First-principles data

Within HSE06, Ba2Sb2O5 (space group Pnma) is found to have a computed smallest direct band-gap energy E_g,dir of 3.39 eV. Within r2SCAN, CaMgCoSnS4 (space group P21/m) is found to have a computed smallest direct band-gap energy E_g,dir of 1.37 eV.